Computed values

compound & space group & system & expt. & functional & remark & E_form [eV atom⁻¹] \\
\hline
tetragonal AgAlSiSe4 & I-4, #82 & - & - & GGA-PBEsol & - & -0.51 \\
HfCrP & P-62m & - & - & MACE-MPA-0 (machine-learned potential) & - & -0.89 \\
orthorhombic K3Ag5F8 & Amm2, #38 & - & - & GGA-PBEsol & - & -1.52 \\
orthorhombic Hf8Au2SiGeC4 & Imm2, #44 & - & - & GGA-PBEsol & - & -0.81 \\
orthorhombic TaW2Mo & Imm2, #44 & - & - & HSE & doubtful: it includes the strain energy of another functional's geometry & -0.10 \\
monoclinic CdMgHg2S3Se & Pm, #6 & - & - & optB88-vdW & doubtful: it includes the strain energy of another functional's geometry & -0.75 \\
monoclinic LaBiO4 & C2/c, #15 & - & - & rSCAN & doubtful: it includes the strain energy of another functional's geometry & -2.21 \\
BeAg2SiSe4 & I-4 & - & - & OFR2 & doubtful: it includes the strain energy of another functional's geometry & -0.42 \\
hexagonal Na3Ba3AsSb2 & P-62m, #189 & - & - & revTPSS & doubtful: it includes the strain energy of another functional's geometry & -0.92 \\
cubic PuSb & Fm-3m, #225 & - & formation enthalpy -150 kJ/mol, or -0.77732 eV/atom (298 K) & r²SCAN & - & -1.04 \\
SnO2 & Fd-3m & - & SnO2 (tetragonal, P42/mnm): formation enthalpy -577.6 kJ/mol (298.15 K) & r²SCAN & - & -1.63 \\
TaNb2Al9 & C2/m & - & - & PET-OMat-S (machine-learned potential) & - & -0.39 \\
monoclinic Na5HCl2F2 & C2/m, #12 & - & - & GGA-PBEsol & - & -1.80 \\
GaAlS2Se & Cm & - & - & HSE & - & -0.94 \\
tetragonal SrCa3Zn2 & P4mm, #99 & - & - & BLYP & doubtful: it includes the strain energy of another functional's geometry & -0.23 \\
hexagonal HfPtZn & P-62m, #189 & - & - & HSE & - & -0.90 \\
ZrAu2 & I4/mmm & - & - & BEEF-vdW & doubtful: it includes the strain energy of another functional's geometry & -0.51 \\
tetragonal MgPd4Ag4 & I4/mmm, #139 & - & - & r²SCAN & - & -0.20 \\
tetragonal K2MnCl4Br2 & I4/mmm, #139 & - & - & PET-OMat-S (machine-learned potential) & - & -1.50 \\
triclinic Fe4Co6Ni5Pd & P1, #1 & - & - & MACE-MPA-0 (machine-learned potential) & - & 0.04 \\
PdPt3Ni6 & Pm & - & - & MACE-MPA-0 (machine-learned potential) & - & -0.03 \\
triclinic K2AuI2Br3 & P1, #1 & - & - & mBEEF & doubtful: it includes the strain energy of another functional's geometry & -1.12 \\
triclinic RbLiH2BrCl3 & P1, #1 & - & - & PET-MAD-S 1.6 (machine-learned potential) & - & -1.31 \\
monoclinic HfZrIr6Ge8 & Cm, #8 & - & - & SCAN+rVV10 & doubtful: it includes the strain energy of another functional's geometry & -0.45 \\
Hf5TiN5 & C2/m & - & - & r²SCAN & - & -1.72 \\
orthorhombic Cu4InSn2Bi & Pmm2, #25 & - & - & r²SCAN+SOC & doubtful: it includes the strain energy of another functional's geometry & 0.05 \\
β-PtO2 & - & - & PtO2 (phase not stated): formation enthalpy -134 kJ/mol (298 K) & HSE & doubtful: it includes the strain energy of another functional's geometry & -0.49 \\
CaH2F4 & Fddd & - & - & MS-B86bl & doubtful: it includes the strain energy of another functional's geometry & -2.42 \\
tetragonal Ag2In2Sn & P4/mbm, #127 & - & - & OFR2 & doubtful: it includes the strain energy of another functional's geometry & 0.07 \\
orthorhombic CrSeBr & Pmmn, #59 & two-dimensional structure, 1-layer-thick film & - & rVV10 & - & -0.66 \\
orthorhombic Pd3Sb2 & Ibam, #72 & - & - & GGA-PBEsol & - & -0.45 \\
PdNi2InSb & P3m1 & - & - & PET-OMat-S (machine-learned potential) & - & -0.24 \\